| Crystal | Symmetry | Case | Theory | Remark | Result |
|---|---|---|---|---|---|
| L1₂-ordered Pt3Ag | - | - | LAK | not checked against measurements | ballistic conductance per unit area across the (001) plane 1.05 ×10¹⁵ S/m²; ballistic conductance per unit area across the (110) plane 1.05 ×10¹⁵ S/m²; ballistic conductance per unit area across the (111) plane 1.03 ×10¹⁵ S/m²; ballistic conductance per area, mean over all planes 1.05 ×10¹⁵ S/m² |
| YAl3N4 | Cm | interstitial Ni, an ordered alloy | DFT (r2SCAN) | - | Bader charge on Ni for defect charge state q = +3 0.84 e; Bader charge on Ni for defect charge state q = +2 0.75 e; Bader charge on Ni for defect charge state q = +1 0.32 e; Bader charge on Ni for defect charge state q = 0 -0.27 e |